r²SCAN+U run on LiNiF3 in R-3 finished: magnetic moment = 0.00 μB/atom
HSE06 run on Cu4SiS4 in I-42m finished: magnetic moment = 0.00 μB/atom
r²SCAN+U+rVV10 run on CsCrCl3 in Cmcm finished: magnetic moment = 0.00 μB/atom
r²SCAN+U run on Ba4Fe3ZrO12 in Im-3, no. 204 finished: magnetic moment = 0.60 μB/atom
r2SCAN run on AgCuF3 in Pnma, no. 62 finished: magnetic moment = 0.00 μB/atom
r²SCAN+U run on La2MnPdO6 in R-3, no. 148 finished: magnetic moment = 0.00 μB/atom
r²SCAN+rVV10 run on barium zirconate (BaZrO3) in Imma, no. 74 finished: magnetic moment = 0.00 μB/atom
r2SCAN run on Rb2V2OS2 in I4/mmm, no. 139 finished: magnetic moment = 0.00 μB/atom
PBE run on Dy2Pt2In in P4/mbm, no. 127 (remark: 4f moments left out) finished: magnetic moment = 0.00 μB/atom
r2SCAN run on Cs2PdI4 in I4/mmm finished: magnetic moment = 0.00 μB/atom
r2SCAN run on SrIrSi in P2_13, no. 198 finished: magnetic moment = 0.00 μB/atom
HSE06 run on cubic perovskite cesium calcium fluoride in Pm-3m, no. 221 finished: magnetic moment = 0.00 μB/atom